Calculated properties

| formula | space group | system | method | remark | result |
|---|---|---|---|---|---|
| Li₂ZnSnS₄ | Pc | - | the study of doping limits (r2SCAN+rVV10, against HSE06's band edges) | - | n-type doping limit below the conduction band minimum 1.04 eV; p-type doping limit relative to the valence band maximum 0.96 eV |
| In₇GaAl₂₄P₃₂ | P-43m | - | r2SCANh | - | calculated E_g (with SOC) 2.46 eV; calculated density 3.04 g/cm3; energy relative to competing phases 12 meV per atom |
| NbP | I4₁md | - | r2SCAN+rVV10 | - | average volume per atom 15.9 Å³/atom |
| ordered AgIn₀.₉₃₇₅Al₀.₀₆₂₅SeS | C2 | (20-3) facet | r2SCAN | - | E_surf 0.40 J/m² |
| HfTaC2 | R-3m | - | r2SCAN | - | average volume per atom 11.8 Å³/atom |
| Mg2C3 | C2/m | - | HSE06 | - | calculated band-gap energy 2.30 eV |
| Hf3TiO8 | I-42m | (001) surface | r2SCAN | on the first side of (001), next to Hf and O | dissociation barrier of adsorbed H₂ (r2SCAN) 0.72 eV; r2SCAN activation energy for H₂ dissociation from the gas phase 0.633 eV; E_FS(H₂ dissociation, adjacent fragments, r²SCAN) 0.11 eV; E_TS(H₂ dissociation, r²SCAN) 0.63 eV |
| Hf₅Ga₂C₃ | R-3m | (01-12) facet | r2SCAN | - | E_surf 2.01 J/m² |
| RhO₂ | P4₂/mnm | - | r2SCAN | - | calculated band-gap energy 0.00 eV |
| Bi₃ScSe₆ | P2₁/m | neutral Vac_Bi center, Bi-rich regime | r2SCAN+rVV10 | - | defect formation energy 1.70 eV |
| HgIn₄P₄S | R3m | - | HSE06 | - | calculated minimum direct band gap 1.13 eV; calculated E_g (with SOC) 1.08 eV; calculated density 5.26 g/cm3; energy relative to competing phases 6 meV per atom |
| AgInCr₄S₈ | F-43m | - | r2SCAN | - | calculated band-gap energy 0.72 eV |
| LiHgI3 | Cmc21 | (021) surface | r2SCAN+rVV10 | - | E_surf 0.20 J/m² |
| MgIn2Te4 | I-4 | - | r2SCAN+rVV10, without spin-orbit coupling, at 300 K | - | DOS effective mass of electrons m_de 0.20 mₑ; hole DOS mass 1.93 mₑ |
| Rb₂ErCl₅ | Pnma | (100) facet | r2SCAN+rVV10 | - | E_surf 0.24 J/m² |
| AgBi₂F₁₂ | P-1 | (10-2) facet | r2SCAN+D4 | - | E_surf 0.23 J/m² |